{"formula": "In₂TeS", "sg": "Ima2, No. 46", "case": "(001) biaxial strain, ε = +2.4%", "xc": "PBEsol", "longest Te–neighbour distance in the first coordination sphere [angstrom]": 2.827, "out-of-plane strain ε⊥ for the (001) orientation [%]": -1.568}
{"formula": "Sn2SeTe", "sg": "Cm", "case": "-1.5% uniaxial strain along [001]", "xc": "PBEsol", "longest Te–neighbour distance in the first coordination sphere [angstrom]": 3.216, "average lateral strain [%]": 0.483}
{"formula": "GeBiSbTe₄", "sg": "P2/m, No. 10", "case": "(100) biaxial strain, ε = +2%", "xc": "PBE", "longest Te–neighbour distance in the first coordination sphere [angstrom]": 3.436}
{"formula": "InAlSe₂Te", "sg": "Cm, No. 8", "case": "+1.5% uniaxial strain parallel to [100]", "xc": "PBE+D3(BJ)", "longest Te–neighbour distance in the first coordination sphere [angstrom]": 3.326, "average lateral strain [%]": -0.361}